Simulation summary

glassy GeSe₂, reaction Se-Se + CH3OH → Se-OCH3 + H-Se of one molecule with one Se-Se bond, at one 2.31 Å bond picked for a low product, with the attacked Se bonded to 1 Se and 1 Ge, and the leaving Se to 1 Se and 1 Ge at an angle of 108° to the bond / PBE0-D3(BJ) on r²SCAN+rVV10 geometries (remark: a learned potential made the glass; the highest of 2 saddles) / theoretical electronic gap of the cell at k = 0 in the transition state (TS): 1.71 eV